VThN3 in C2/c, temperature: 300 by Boltzmann equation in r²SCAN => average lattice thermal conductivity at 300 K (r2SCAN) 3.7 W m⁻¹ K⁻¹, lowest directional κL at 300 K (r2SCAN, phonon BTE) 2.85 W m⁻¹ K⁻¹, anisotropy factor κ_lat(max)/κ_lat(min) at T = 300 K from the BTE with the r2SCAN meta-GGA 1.87, r2SCAN BTE mode-averaged phonon linewidth normalized by frequency at 300 K 2.11 %, r2SCAN BTE coherent share of κ_lat at 300 K 9.57 %
(21-30)-oriented LaS surface in P63/mmc by r2SCAN meta-GGA => E_vac − EF 2.62 eV [experiment: LaS (phase not stated): work function 4.15 eV (1700 K, thermionic emission)]
ZrGe2N4 in R-3m by HSE06+D3 => computed Eg 2.59 eV
Y2Be3B6O15 in Cc by r²SCAN+rVV10 => atomic volume 8.0 A^3/atom
Sn6Cu6Pb3Sr9Sb2Se32 in R3 by r2SCAN meta-GGA => volumetric mass density 5.40 g/cm3, ΔE vs. competing phases 41 meV per atom, cohesion energy 3.63 eV per atom
AgNi4F12 in Pnnn by r2SCAN meta-GGA => bulk modulus 79 GPa
CuSi2N3 in Cmc21 by HSE06 hybrid DFT => atomic volume 9.9 A^3/atom
GaGeSe in P3m1 by HSE06 with spin-orbit coupling => HSE06 direct–fundamental gap difference including SOC 0.00 eV, HSE06 energy gap without minus with spin-orbit interaction 0.10 eV
Zn15Al4O20 in I-4 by r²SCAN, from the optical spectrum => plasma frequency of the Drude term 2.04 eV
BiNb6 in P4/nmm by DFT (PBEsol) => ωln including spin–orbit interaction 13.1 meV, clean-limit London penetration depth with spin-orbit coupling 55 nm, intrinsic coherence length ξ0 (SOC included) 26 nm, superconducting gap variation over the Fermi surface with SOC 28 %, λep⟨(ħω)²⟩ including spin–orbit effects 287 meV²
(021)-oriented AuCs9O surface in Cmmm by r2SCAN meta-GGA => surface energy γ 0.07 J m⁻²
Cs2Pb2O3 in R-3m by HSE06 hybrid DFT => formation energy per atom -1.18 eV per atom
L12 Pt3Hf in Pm-3m by Meep, on r²SCAN => 365 nm extinction ratio as a wire-grid polarizer 41.1 dB, 365 nm transmittance as a wire-grid polarizer 65 %
SnMg2GeN4 in I-4 by r2SCAN meta-GGA => formation energy per atom -0.58 eV per atom
(10-11)-oriented Sn2Ag2Te3 surface in R-3m by r²SCAN+rVV10 => surface energy γ 0.41 J m⁻²
Cs2ReN3 in Cc by r2SCAN meta-GGA => bulk modulus 33 GPa